First-principles data

[HISS] Ti5Ni7 (space group P-3m1), (10-10) surface, 4.1 Å film: density of electronic states g(E) within roughly 0.2 eV on either side of the Fermi level = 0.543 states/eV per atom
[r²SCAN] BaPdCuSb2 (space group P4/nmm), (100) slab, d_slab = 7.0 Å: average distance from each atom to its closest neighbor = 2.794 Å, geometric slab thickness excluding atomic radii = 5.109 Å, shortest interatomic contact = 2.582 Å